Computed values

SiH₃(NiPr₂) adsorbate on the (110) face of fluorinated rutile SnO₂, 4.7 terminal F/nm² and 4.7 bridging F/nm², coverage 0.78 per nm², reacted: its Si on 2 F, rearranged, and in the adsorbate 1 Si-H bond opened and 1 N-H bond formed by r2SCAN+rVV10 (remark: not checked against measurements; electrons probably enter the slab's conduction band, so it's sensitive to the cell and method; depends on the slab's thickness; other products may be lower) -> reactive adsorption energy E_ads vs. gas-phase adsorbate (more negative = stronger binding) -3.07 eV
XeF₂/GaN(0001) with OH and H₂O on the top-layer Ga atoms in a 3:1 ratio, coverage 0.95 per nm², reacted: split into Xe (unbound) and 2 × F (on Ga), 2 Xe-F bonds opened by r2SCAN+rVV10 (remark: not checked against measurements; the slab has an unscreened polarization field; the surface is metastable, as it has a lower form; other products may be lower) -> reactive adsorption energy E_ads vs. gas-phase adsorbate (more negative = stronger binding) -0.83 eV